Simulation summary

According to r2SCAN, Mn at the Σ11 (113)[1-10] symmetric tilt grain boundary in fcc Cu (1.18 solute atoms per nm²) (remark: this method missed its lab check) has a most negative segregation energy among the sites, from the most stable site in bulk Cu (negative = attractive) of -0.13 eV.